Simulation summary

Na₂CdSn [P6₃/mmc], r2SCAN lattice parameters and atomic positions by r²SCAN + SOC + Boltzmann transport with a constant mean free path (remark: the same calculation in r2SCAN missed its lab check; its Fermi surface is small, so slight doping could change this greatly; so anisotropic that a polycrystal's value can lie far from the mean) => 295 K Hall concentration (unsigned, from the mean Hall coefficient) 0.0617 ×10²² cm⁻³, Hall mobility per nm of mean free path at 295 K 4.47 cm²/Vs
bismuth interstitial in amorphous TaN, relaxation started from the biggest holes in the network, averaged over sites by RPBE on r²SCAN geometries (remark: not checked against measurements; a learned potential made the glass) => heat of solution relative to bulk Bi 2.50 eV